Calculated properties

At the PBEsol level, CdZnSnO₄ (#51) shows a calculated widest band gap in the vicinity of the Fermi level of 0.476 eV and a calculated E_LUMO − E_HOMO of 0.476 eV.
At the RPBE level, Ru₂Ir (100) (#71) (8.1 Å thick) shows a DOS near EF (about ±0.2 eV) of 1.415 states/eV per atom.
At the r2SCAN+SOC level, TiTaAl₄ (010) (#38) (7.9 Å thick) shows an electron work function of 4.4 eV.
At the PBE level, a (001) surface slab of titanium carbide (approximately 13 Å thick, with Zr on the outermost Ti sites) shows a DOS near EF (about ±0.2 eV) of 0.196 states/eV per atom.
According to PBE, N substituting for O (next to 2 Ti) in Ti3SiO8 (P-4m2) (1 in 16) has a net spin magnetisation per cell of 1 Bohr magnetons and a largest on-site spin moment of 0.273 Bohr magnetons.
According to PBEsol, Zr₂Ag (001) (#139) (11.9 Å thick) has a ⟨dNN⟩ of 2.959 Å, a slab thickness d between the centres of the outermost atoms of 9.674 Å and a closest atom–atom distance of 2.951 Å.
At the SevenNet-l3i5 (machine-learned potential) level, N substituting for C (site 4 of 5) in Al4HfZrC5 (R3m) (1 in 15) shows a ΔE_sub of -3.0 eV.
At the PBE level, Fe₃Cu (#221) (remark: doubtful: it includes the strain energy of another functional's geometry) shows a mixing energy relative to Cu and Fe in the Fm3̄m structure of 20.34 meV per atom.
At the r2SCAN0 level, Al substituting for Ge in alpha-quartz GeO2 (P3221) (11.1% Al) shows a calculated widest band gap in the vicinity of the Fermi level of 4.454 eV, a calculated E_LUMO − E_HOMO of 1.592 eV, a net spin magnetisation per cell of 1 Bohr magnetons and a largest on-site spin moment of 0.389 Bohr magnetons. When undoped GeO2 (hexagonal, quartz type, P3121) is measured, the band gap is 6.6 eV.
At the SevenNet-l3i5 (machine-learned potential) level, InGa₂AsSb₂ (112̄0) (#156) (4.4 Å thick) shows a γ_surf of 0.3 J/m².
According to SevenNet-0 (machine-learned potential), Co₂AsSb (#8) has a volume of 15 Å^3/atom.
According to PBEsol, Zn_Al in ScInAl₂O₆ (#164) (sublattice concentration 1/6) has a ΔE_sub of 5.6 eV.
At the r2SCAN level, Mg4Ge4SN7 (P1) (middle pair) shows an energy change ΔE on forming the pair from isolated defects of -1.597 eV.
At the PBE level, PtInGa (110) (#216) (6.6 Å thick) shows a ⟨dNN⟩ of 2.656 Å, a slab thickness d between the centres of the outermost atoms of 4.924 Å and a closest atom–atom distance of 2.557 Å.
At the LDA level, GeSi7 (R3m) shows a cell length a of 3.843 Å and a lattice parameter c of 37.61 Å.
According to HSE06@PBE, the (001) surface of rock-salt ZnO (Fm-3m) (4.3 Å film) has a calculated lowest direct band-gap energy E_dir of 3.540 eV. Experimentally, bulk ZnO (P63mc) has a band gap of 3.44 eV (0 K, direct).